Q: What does ωB97M-V//ωB97X-D3(BJ) give for gaseous CH3CH2CO (remark: not checked against measurements)?
A: The adiabatic electron affinity EA_ad is 0.40 eV.

Task: estimate the r2SCAN with semicore states result for an O atom (bonded to 1 In, 1 Ga and 2 Zn at 1.87 to 2.18 Å) in amorphous InGaZnO4 (a-InGaZnO4) (defect-free, quenched sample 5) (remark: such values missed their lab check; a learned potential made the glass).
Answer: C_Q (e²qQ/h) of ¹⁷O -1.77 MHz

Q: What does LC-ωPBE-D3(BJ)/SMD//B3LYP-D4 give for Si-O bond breaking by OH⁻(aq) in a cluster model of hydrogen silsesquioxane (SiH(OH)2-OSiH3) (3 further explicit waters, etchant at 1 mol/L, associative path) (remark: this method missed its lab check)?
A: The ΔG(separated reactants → reactant complex) at 25 °C is -9.4 kJ/mol, the relative Gibbs energy of TS1 (Si-O formation, 25 °C, separated reactants taken as zero) is 44.9 kJ/mol, the G_rel of the intermediate (adduct, 25 °C, separated reactants as reference) is 13.5 kJ/mol, the ΔG‡(TS2) with respect to the separated reactants for Si–O bond scission at 25 °C is 24.8 kJ/mol and the ΔG(separated reactants → product complex) at 25 °C is -7.1 kJ/mol.

Q: What does rev-vdW-DF2 give for O2-for-S substitution in a free-standing octahedral (1T) HfS2 monolayer (remark: the same atoms are lower as another defect; such values missed their lab check)?
A: The (+2/0) charge transition level above the VBM is -0.51 eV, the (+2/0) charge transition level below the CBM is 1.73 eV and the charge-state transition energy E(+2/0) on the absolute vacuum scale is -7.03 eV.